Calculations on the gas-phase reaction WF6 → WF5 + F with optB88-vdW//PBE0-D3(BJ) yield a ΔH_r(T = 298 K) of 542.0 kJ mol⁻¹.

With CCSD(T)//ωB97X-D3(BJ), we obtain for gas-phase ligand exchange between Ta(CH₃)₃Cl₂ and Si₂H₆ to form TaH(CH₃)₂Cl₂ and CH₃SiH₂SiH₃ (remark: not checked against measurements) a ΔH_r(T = 298 K) of 1.7 kJ mol⁻¹.

With r²SCAN-D4//ωB97X-D3(BJ), we obtain for the gas-phase abstraction Ir(MeCp)(chd) + CH3 → Ir(cyclo[CH2CHCHCHCHCH])(MeCp) + CH4 (chd: 1,3-cyclohexadiene) (remark: the same calculation in ωB97M-V missed its lab check on transition metals' reaction enthalpies) a ΔH_r(T = 298 K) of -67.5 kJ mol⁻¹.

Calculations on the gas-phase reaction cyclo[C(CH2CH3)(SiCl3)CHCHCHCH] → EtCp + SiCl3 with PBE0-D3(BJ) (remark: not checked against measurements) yield a ΔH_r(T = 298 K) of 282.6 kJ mol⁻¹ and a ΔS at 298 K and 1 bar of 201 J/(mol K).

Calculations on the gas-phase reaction Se(OEt)2 + NH3 → Se(NH2)(OEt) + EtOH with ωB97M(2)//PBE0-D3(BJ) (remark: not checked against measurements) yield a 298 K reaction enthalpy of 0.3 kJ mol⁻¹.

Calculations on the gas-phase abstraction AlF3 + SiH3 → AlF2 + SiH3F with r²SCAN-D4//ωB97X-D3(BJ) yield a ΔH_r(T = 298 K) of 21.0 kJ mol⁻¹.

Calculations on the gas-phase proton-transfer reaction ScCl₃ + N₂H₄ → Sc(NH₂NH)Cl₂ + HCl with PBE0-D3(BJ)//ωB97X-D3(BJ) (remark: the same calculation in ωB97M-V missed its lab check on transition metals' reaction enthalpies) yield a ΔH_r(T = 298 K) of 23.1 kJ mol⁻¹.

Calculations on the gas-phase reaction MoF6 + Si(NH2)4 → Mo(NHSi(NH2)3)F5 + HF (second reactant: a molecular model of an amino group; surface modeled: silicon nitride) with PBE0-D3(BJ)//ωB97X-D3(BJ) (remark: not checked against measurements) yield a ΔH_r(T = 298 K) of 2.2 kJ mol⁻¹.

With rev-vdW-DF2//PBE0-D3(BJ), we obtain for the gas-phase reaction Ni(iPr-dad)2 → Ni(CH3CH(CH3)NCHCHNCHCH3)(iPr-dad) + CH3 (iPr-dad: 1,4-diisopropyl-1,4-diazabutadiene) (remark: not checked against measurements; a ground state's spin is unsure) a ΔH_r(T = 298 K) of 237.5 kJ mol⁻¹.

Calculations on the gas-phase protolysis ZnCl2 + H2O2 → Zn(OOH)Cl + HCl with PW6B95-D3(BJ)//ωB97X-D3(BJ) yield a ΔH_r(T = 298 K) of 91.4 kJ mol⁻¹.

Calculations on the gas-phase ligand exchange MoOCl3 + Si2H6 → MoH(O)Cl2 + SiH3SiH2Cl with r²SCAN-D4//ωB97X-D3(BJ) (remark: not checked against measurements) yield a ΔH_r(T = 298 K) of 12.7 kJ mol⁻¹.

With ωB97M-V//ωB97X-D3(BJ), we obtain for the gas-phase reaction HfCl4 + SiH3OSiOSiH3 → Hf(SiCl(OSiH3)2)Cl3 (second reactant: a molecular model of a twofold Si, which is a silylene; surface modeled: silica) (remark: not checked against measurements) a ΔH_r(T = 298 K) of -29.6 kJ mol⁻¹, a ΔG_rxn (100 °C, 1 bar) of 29.9 kJ mol⁻¹, a ΔG_rxn (200 °C, 1 bar) of 48.0 kJ mol⁻¹, a ΔG_rxn (300 °C, 1 bar) of 66.4 kJ mol⁻¹ and a ΔG_rxn (400 °C, 1 bar) of 84.9 kJ mol⁻¹.